Calculated properties

When TiO2 in #180 (+1.5% shear strain between [1-100] and [11-20]) is calculated with DFT-PBEsol, the average nearest-neighbor distance is 1.808 angstrom, the minimum first-shell coordination distance d_min of O is 1.807 angstrom and the longest O bond length in the first coordination shell is 1.810 angstrom.

When Ga5ScN6 in R3 (on the lattice of Ga5AlN6) is calculated with DFT-r2SCAN, the average nearest-neighbor distance is 1.924 angstrom and the ⟨d⟩ from the Sc site to its 4 NNs is 2.043 angstrom.